Q: What does r2SCAN-D4//ωB97X-D3(BJ) give for the gas-phase dissociative electron attachment e⁻ + IrCp(CO)(thf) → IrCp(CO)⁻ + THF (thf: tetrahydrofuran) (remark: not checked against measurements)?
A: The thermochemical threshold energy at 0 K is -0.55 eV.

Q: What does ωB97M-V//ωB97X-D3(BJ) give for the gas-phase dissociative ionization e⁻ + Zr(tBu)(OMe)3 → Zr(OMe)3⁺ + tBu + 2 e⁻ (remark: not checked against measurements)?
A: The thermochemical threshold energy at 0 K is 8.48 eV.